DFT results

compound	case	theory	remark	result
initially bare NiSi(010), in the setting Pnma, whose b is the shortest axis, after adsorbing 21.3 F per nm²	1.13 nm² cell	r²SCAN+rVV10	a rebuilt layer, which a real surface needn't reach; the starting surface has a lower form	mean Bader charge before the modification (lifted surface Si bonded to 4 F of the added atoms) 0.29 e; mean Bader charge after the modification (lifted surface Si bonded to 4 F of the added atoms) 3.40 e
initially bare GaAs(110), after adsorbing 8.9 HBr per nm²	1.35 nm² cell	r²SCAN+rVV10	a rebuilt layer, which a real surface needn't reach	mean Bader charge before the modification (lifted surface As bonded to 3 H of the added atoms) -0.63 e; mean Bader charge after the modification (lifted surface As bonded to 3 H of the added atoms) 0.72 e